Simulation summary

crystal & symmetry & theory & elastic constant C33 [GPa] & elastic constant C44 [GPa] & elastic constant C66 [GPa] & lab value \\
\hline
Cu$_{2}$Mg & Fd-3m, No. 227 & revPBE & 123 & 43.2 & 43.2 & C44 42.3 GPa \\